r²SCAN+rVV10 predicts that boron and lanthanum co-doped AlN, rocksalt phase, at 8.33% and 8.33% of the cation sites, respectively (unstressed, disorder represented by a single Al40B4La4N48 quasirandom cell) has an effective coordination of Al atoms of 5.0, a d_mean(Al), bond length of 2.004 Å, an effective coordination of La atoms of 5.3, a d_mean(La), bond length of 2.378 Å, an effective coordination of B atoms of 3.2 and a d_mean(B), bond length of 1.523 Å.

r²SCAN+rVV10 predicts that zinc blende Al0.67Sc0.33N with P on 2.08% of the anion sites (stress-free, one quasi-random Al32Sc16PN47 cell) has an effective coordination of Al atoms of 3.9, a d_mean(Al), bond length of 1.912 Å, an effective coordination of Sc atoms of 4.0, a d_mean(Sc), bond length of 2.079 Å, an effective coordination of N atoms of 3.8 and a d_mean(N), bond length of 1.951 Å.